Simulation summary

With transition-state theory on r²SCAN+rVV10, we obtain for MoO2Br2 adsorbed on a full inhibitor layer of bis(dimethylamino)dimethylsilane (bound by SiMe2(NMe2)2 + H* → SiC4H12N* + C2H7N; 2.1 per nm²), less one molecule per cell, on a-SiO<sub>2</sub> with a surface OH coverage of 4.1 per nm² (simulation cell cross-section 1.45 nm²) (remark: not checked against measurements; one patch of a glass that a learned potential made; the reference layer relaxed to a lower form; the slab has a lower form; with estimated vibrations) an Arrhenius activation energy E<sub>a</sub>,des for desorption of the intact molecule, T = 400 °C of 0.77 eV, a log10 of the pre-exponential factor for molecular desorption in s⁻¹ at 400 °C of 17.9, a log10[k<sub>des</sub>,mol (s⁻¹)] at 250 °C of 10.4, a log10[k<sub>des</sub>,mol (s⁻¹)] at 400 °C of 12.1 and a log10[k<sub>des</sub>,mol (s⁻¹)] at 550 °C of 13.1. Calculations on N,N-dimethylaniline adsorbed on a-Al<sub>2</sub>O<sub>3</sub> with a surface OH coverage of 7.2 per nm² (simulation cell cross-section 1.11 nm²) with transition-state theory on ωB97M-V//r²SCAN+rVV10 (remark: not checked against measurements; one patch of a glass that a learned potential made; the slab has a lower form) yield an Arrhenius activation energy E<sub>a</sub>,des for desorption of the intact molecule, T = 250 °C of 1.44 eV, a log10[k<sub>des</sub>,mol (s⁻¹)] at 150 °C of 2.2, a log10[k<sub>des</sub>,mol (s⁻¹)] at 250 °C of 5.5, a log10[k<sub>des</sub>,mol (s⁻¹)] at 350 °C of 7.7 and a log10[k<sub>des</sub>,mol (s⁻¹)] at 450 °C of 9.3. Calculations on phenol adsorbed on bare (110) face of molybdenum (simulation cell cross-section 1.12 nm²) with transition-state theory on rev-vdW-DF2//r²SCAN+rVV10 (remark: this method missed its lab check on desorption) yield an Arrhenius activation energy E<sub>a</sub>,des for desorption of the intact molecule, T = 250 °C of 2.71 eV, a log10[k<sub>des</sub>,mol (s⁻¹)] at 150 °C of -13.6, a log10[k<sub>des</sub>,mol (s⁻¹)] at 250 °C of -7.4, a log10[k<sub>des</sub>,mol (s⁻¹)] at 350 °C of -3.3 and a log10[k<sub>des</sub>,mol (s⁻¹)] at 450 °C of -0.3. Calculations on tetrakis(dimethylamido)hafnium adsorbed on a full inhibitor layer of trimethoxy(propyl)silane (bound by Si(nPr)(OMe)3 + H* → SiC5H13O2* + CH4O; 2.0 per nm²), less one molecule per cell, on amorphous WO3 with 4.1 OH per nm² (a model of tungsten's native oxide) (1.46 nm² cell) with transition-state theory on rev-vdW-DF2//r²SCAN+rVV10 (remark: not checked against measurements; one patch of a glass that a learned potential made; with estimated vibrations) yield an Arrhenius activation energy E<sub>a</sub>,des for desorption of the intact molecule, T = 250 °C of 0.90 eV, a log10[k<sub>des</sub>,mol (s⁻¹)] at 150 °C of 8.4, a log10[k<sub>des</sub>,mol (s⁻¹)] at 250 °C of 10.5 and a log10[k<sub>des</sub>,mol (s⁻¹)] at 350 °C of 11.8. Calculations on tetrakis(dimethylamido)hafnium adsorbed on a full inhibitor layer of trimethoxy(propyl)silane (bound by Si(nPr)(OMe)3 → SiC6H15O3* + ½ H2; 1.9 per nm²), less one molecule per cell, on bare (0001) face of ruthenium (simulation cell cross-section 1.57 nm²) with transition-state theory on rev-vdW-DF2//r²SCAN+rVV10 (remark: not checked against measurements; with estimated vibrations) yield an Arrhenius activation energy E<sub>a</sub>,des for desorption of the intact molecule, T = 250 °C of 1.50 eV, a log10[k<sub>des</sub>,mol (s⁻¹)] at 150 °C of 5.6, a log10[k<sub>des</sub>,mol (s⁻¹)] at 250 °C of 9.1 and a log10[k<sub>des</sub>,mol (s⁻¹)] at 350 °C of 11.4. With transition-state theory on optB88-vdW//r²SCAN+rVV10, we obtain for tricarbonyl(trimethylenemethane)ruthenium adsorbed on a-Si<sub>3</sub>N<sub>4</sub> surface at coverages of 4.3 nm⁻² for F and 4.3 nm⁻² for NH (simulation cell cross-section 1.16 nm²) (remark: not checked against measurements; one patch of a glass that a learned potential made; the slab has a lower form) an Arrhenius activation energy E<sub>a</sub>,des for desorption of the intact molecule, T = 250 °C of 0.70 eV, a log10[k<sub>des</sub>,mol (s⁻¹)] at 150 °C of 8.7, a log10[k<sub>des</sub>,mol (s⁻¹)] at 250 °C of 10.3, a log10[k<sub>des</sub>,mol (s⁻¹)] at 350 °C of 11.4 and a log10[k<sub>des</sub>,mol (s⁻¹)] at 450 °C of 12.1. Calculations on methoxo(methyl)bis(methylcyclopentadienyl)hafnium adsorbed on a full inhibitor layer of 3-hexyne (bound by hexyne → C6H9* + ½ H2; 3.4 per nm²), less one molecule per cell, on bare W(110) (1.48 nm² cell) with transition-state theory on optB88-vdW//r²SCAN+rVV10 (remark: not checked against measurements; with estimated vibrations) yield an Arrhenius activation energy E<sub>a</sub>,des for desorption of the intact molecule, T = 250 °C of 1.04 eV, a log10[k<sub>des</sub>,mol (s⁻¹)] at 150 °C of 6.3, a log10[k<sub>des</sub>,mol (s⁻¹)] at 250 °C of 8.7 and a log10[k<sub>des</sub>,mol (s⁻¹)] at 350 °C of 10.3. With transition-state theory on r²SCAN+rVV10, we obtain for ethanol adsorbed on AlN(0001) with 0.75 ML NH<sub>2</sub> + 0.25 ML NH<sub>3</sub> on the surface Al atoms (simulation cell cross-section 1.00 nm²) (remark: not checked against measurements; the polar slab has an unscreened field) an Arrhenius activation energy E<sub>a</sub>,des for desorption of the intact molecule, T = 250 °C of 0.38 eV, a log10 of the pre-exponential factor for molecular desorption in s⁻¹ at 250 °C of 16.2, a log10[k<sub>des</sub>,mol (s⁻¹)] at 150 °C of 11.7 and a log10[k<sub>des</sub>,mol (s⁻¹)] at 250 °C of 12.6. With transition-state theory on optB88-vdW//r²SCAN+rVV10, we obtain for pentakis(dimethylamido)tantalum adsorbed on a full inhibitor layer of acetic acid (bound by AcOH → C2H3O2* + ½ H2; 6.7 per nm²), less one molecule per cell, on bare (111) face of copper (simulation cell cross-section 1.48 nm²) (remark: not checked against measurements; with estimated vibrations) an Arrhenius activation energy E<sub>a</sub>,des for desorption of the intact molecule, T = 250 °C of 0.93 eV, a log10[k<sub>des</sub>,mol (s⁻¹)] at 150 °C of 8.5, a log10[k<sub>des</sub>,mol (s⁻¹)] at 250 °C of 10.7 and a log10[k<sub>des</sub>,mol (s⁻¹)] at 350 °C of 12.1. Calculations on HfCl4 adsorbed on a full inhibitor layer of bis(dimethylamino)dimethylsilane (bound by SiMe2(NMe2)2 → SiC4H12N* + C2H6N*; 1.3 per nm²), less one molecule per cell, on bare (001) face of TiSi<sub>2</sub> in the C54 structure (Strukturbericht notation) (simulation cell cross-section 1.57 nm²) with transition-state theory on rev-vdW-DF2//r²SCAN+rVV10 (remark: not checked against measurements; its electronic state is in doubt; the slab has a lower form; with estimated vibrations) yield an Arrhenius activation energy E<sub>a</sub>,des for desorption of the intact molecule, T = 250 °C of 3.50 eV, a log10[k<sub>des</sub>,mol (s⁻¹)] at 150 °C of -24.1, a log10[k<sub>des</sub>,mol (s⁻¹)] at 250 °C of -16.1 and a log10[k<sub>des</sub>,mol (s⁻¹)] at 350 °C of -10.7. Calculations on benzoic acid adsorbed on a-HfO<sub>2</sub> with a surface OH coverage of 6.7 per nm² (simulation cell cross-section 1.19 nm²) with transition-state theory on r²SCAN+rVV10 (remark: not checked against measurements; one patch of a glass that a learned potential made) yield an Arrhenius activation energy E<sub>a</sub>,des for desorption of the intact molecule, T = 250 °C of 1.69 eV, a log10 of the pre-exponential factor for molecular desorption in s⁻¹ at 250 °C of 18.6, a log10[k<sub>des</sub>,mol (s⁻¹)] at 150 °C of -1.5, a log10[k<sub>des</sub>,mol (s⁻¹)] at 250 °C of 2.3, a log10[k<sub>des</sub>,mol (s⁻¹)] at 350 °C of 4.9 and a log10[k<sub>des</sub>,mol (s⁻¹)] at 450 °C of 6.8. With transition-state theory on HSE06-D3(BJ)//r²SCAN+rVV10, we obtain for bis(ethylcyclopentadienyl)ruthenium adsorbed on a full inhibitor layer of (dimethylamino)trimethylsilane (bound by SiMe3(NMe2) + H* → SiC3H9* + C2H7N; 3.4 per nm²) on a-TiO<sub>2</sub> with a surface OH coverage of 4.1 per nm² (simulation cell cross-section 1.46 nm²) (remark: not checked against measurements; one patch of a glass that a learned potential made; with estimated vibrations) an Arrhenius activation energy E<sub>a</sub>,des for desorption of the intact molecule, T = 250 °C of 0.66 eV, a log10[k<sub>des</sub>,mol (s⁻¹)] at 150 °C of 10.3, a log10[k<sub>des</sub>,mol (s⁻¹)] at 250 °C of 11.8 and a log10[k<sub>des</sub>,mol (s⁻¹)] at 350 °C of 12.9.